Rh5Co7 (P3m1) | LDA | net magnetization: 1.2 Bohr magnetons per atom
RbTlSc2Te4 (P-6m2) | rSCAN | calculated lowest direct band-gap energy E$_{dir}$: 1.379 eV